First-principles data

1. ordered Ta0.5Nb1.5Se1.5S1.5 (Pm, No. 6): BEEF-vdW cell volume per atom 19.6 Å^3/atom